HSE06 + one-dimensional multiphonon theory gives the complex formed by a carbon interstitial defect and substitutional gallium in diamond cubic silicon (net magnetization 1 μB (q = 0), 0 μB (q = -1), metastable geometry for q = 0) (remark: from an extrapolated curve; other routes probably dominate; such values missed their lab check badly, and real capture can be far faster) a hole capture cross-section σ_p at room temperature via direct multiphonon emission, defect charge q = -1 before capture of 4.3e-22 cm², a hole capture cross-section σ_p at 150 K via direct multiphonon emission, defect charge q = -1 before capture of 1.6e-23 cm², a hole capture cross-section σ_p at 450 K via direct multiphonon emission, defect charge q = -1 before capture of 6.6e-21 cm², a hole trapping coefficient at room temperature via direct multiphonon emission, trap charge state -1 prior to capture of 6.7e-15 cm³/s and an activation energy of the hole capture cross section near 300 K for charge state -1 of 0.16 eV.
r2SCAN + one-dimensional multiphonon theory with HSE06 coupling predicts that a substitutional antimony impurity at the nitrogen site in wurtzite gallium nitride (space group P63mc) (spin state with total moment 1 μB for defect charge +1 and 0 μB for defect charge 0) (remark: from an extrapolated curve; such values missed their lab check badly, and real capture can be far faster) has a hole capture cross-section σ_p at room temperature via direct multiphonon emission, defect charge q = 0 before capture of 1.3e-14 cm².
r2SCAN + one-dimensional multiphonon theory with HSE06 coupling predicts that a substitutional tin impurity at the silicon site in beta-silicon nitride (spin state with total moment 0 μB for defect charge 0 and 1 μB for defect charge -1) (remark: one charge is never the lowest (negative U); the carrier changes its orbital on the way; from an extrapolated curve; near or past the s-wave limit, so it only shows fast capture; such values missed their lab check badly, and real capture can be far faster) has a direct non-radiative multiphonon capture cross-section for electrons at room temperature, defect initially in charge state 0 of 1.7e-16 cm².
r2SCAN + one-dimensional multiphonon theory with HSE06 coupling predicts that interstitial N in 4H-SiC (space group P63mc) (net spin 0 μB at charge +1 and 1 μB at charge 0) (remark: depends on where the coupling is taken; such values missed their lab check badly, and real capture can be far faster) has a hole capture cross-section σ_p at room temperature via direct multiphonon emission, defect charge q = 0 before capture of 1.1e-15 cm².
HSE06 + one-dimensional multiphonon theory predicts that a ruthenium interstitial defect in monoclinic hafnia (space group P21/c) (spin state with total moment 1 μB for defect charge -1 and 0 μB for defect charge -2) (remark: one charge is never the lowest (negative U); such values missed their lab check badly, and real capture can be far faster) has a direct non-radiative multiphonon capture cross-section for electrons at room temperature, defect initially in charge state -1 of 4.8e-18 cm², a direct non-radiative multiphonon capture cross-section for electrons at 150 K, defect initially in charge state -1 of 1.4e-18 cm², a direct non-radiative multiphonon capture cross-section for electrons at 450 K, defect initially in charge state -1 of 7.7e-18 cm², a C_n (300 K, direct multiphonon capture, defect charge q = -1 before capture) of 4.5e-11 cm³/s and an activation energy of the electron capture cross-section near 300 K, charge state -1 of 0.04 eV.
r2SCAN + one-dimensional multiphonon theory with HSE06 coupling gives a substitutional sulfur impurity at the oxygen site in corundum (aluminum oxide) (spin state with total moment 0 μB for defect charge +2 and 1 μB for defect charge +1) (remark: one charge is never the lowest (negative U); a lower electronic state was found; one vibration describes it poorly; other routes probably dominate; such values missed their lab check badly, and real capture can be far faster) a direct non-radiative multiphonon capture cross-section for electrons at room temperature, defect initially in charge state +2 of 2.6e-22 cm².
DD-r2SCAN + one-dimensional multiphonon theory with HSE06 coupling predicts that a substitutional lithium impurity at the zinc site in wurtzite zinc oxide (space group P63mc) (spin state with total moment 1 μB for defect charge 0 and 0 μB for defect charge -1) (remark: this level is far from its measurements; such values missed their lab check badly, and real capture can be far faster) has a direct non-radiative multiphonon capture cross-section for electrons at room temperature, defect initially in charge state 0 of 7.5e-22 cm².
HISS + one-dimensional multiphonon theory with HSE06 coupling gives the complex formed by a missing oxygen atom and a missing indium atom in monoclinic IGZO (space group P2/m) (in the cation-ordered cell, at the In site with 6 O nearest neighbours (average bond 2.19 Å) and the O site with 3 In and 1 Zn nearest neighbours (average bond 2.12 Å), spin moment 1 μB for charge 0 and 0 μB for charge -1) (remark: from an extrapolated curve; near or past the s-wave limit, so it only shows fast capture; such values missed their lab check badly, and real capture can be far faster) a hole capture cross-section σ_p at room temperature via direct multiphonon emission, defect charge q = -1 before capture of 4.7e-14 cm².
r2SCAN + one-dimensional multiphonon theory with HSE06 coupling gives a zinc interstitial defect in diamond-cubic germanium (spin state with total moment 1 μB for defect charge +1 and 0 μB for defect charge 0) (remark: other routes probably dominate; such values missed their lab check badly, and real capture can be far faster) a hole capture cross-section σ_p at room temperature via direct multiphonon emission, defect charge q = 0 before capture of 4.1e-23 cm².
r2SCAN + one-dimensional multiphonon theory with HSE06 coupling predicts that the complex formed by a missing oxygen atom and a missing oxygen atom in β-gallium(III) oxide (O sites with 3 Ga ligands, mean bond length 1.87 Å, and 3 Ga ligands, mean bond length 1.87 Å, net spin moment 1 μB when the charge is +1 and 0 μB when it is 0, metastable geometry at charge +1) (remark: one charge is never the lowest (negative U); the host also self-traps holes; depends on where the coupling is taken; such values missed their lab check badly, and real capture can be far faster) has a hole capture cross-section σ_p at room temperature via direct multiphonon emission, defect charge q = 0 before capture of 1.8e-15 cm².
HSE06 + one-dimensional multiphonon theory gives a substitutional zirconium impurity at the aluminum site in wurtzite aluminum nitride (space group P63mc) (spin state with total moment 1 μB for defect charge 0 and 2 μB for defect charge -1) (remark: depends on where the coupling is taken; such values missed their lab check badly, and real capture can be far faster) a direct non-radiative multiphonon capture cross-section for electrons at room temperature, defect initially in charge state 0 of 2.4e-18 cm², a direct non-radiative multiphonon capture cross-section for electrons at 150 K, defect initially in charge state 0 of 3.2e-18 cm², a direct non-radiative multiphonon capture cross-section for electrons at 450 K, defect initially in charge state 0 of 2.1e-18 cm², a C_n (300 K, direct multiphonon capture, defect charge q = 0 before capture) of 5.2e-11 cm³/s and an activation energy of the electron capture cross-section near 300 K, charge state 0 of -0.01 eV.
HSE06 + one-dimensional multiphonon theory predicts that Cr on In's site in bixbyite In2O3 (space group Ia-3) (on the In site with 6 O neighbours at a mean 2.19 Å, net spin 1 μB at charge +2 and 2 μB at charge +1) (remark: other routes probably dominate; depends on where the coupling is taken; such values missed their lab check badly, and real capture can be far faster) has a direct non-radiative multiphonon capture cross-section for electrons at room temperature, defect initially in charge state +2 of 1.1e-17 cm², a direct non-radiative multiphonon capture cross-section for electrons at 150 K, defect initially in charge state +2 of 9.6e-18 cm², a direct non-radiative multiphonon capture cross-section for electrons at 450 K, defect initially in charge state +2 of 1.3e-17 cm², a C_n (300 K, direct multiphonon capture, defect charge q = +2 before capture) of 2.7e-10 cm³/s and an activation energy of the electron capture cross-section near 300 K, charge state +2 of 0.01 eV.